Calculated properties

gaseous CHClI2 (name: chlorodiiodomethane) was studied in ωB97M-V//ωB97X-D3(BJ), where its I 5p contribution to the orbital occupied by the extra electron in the fragmented anion equals 98 %.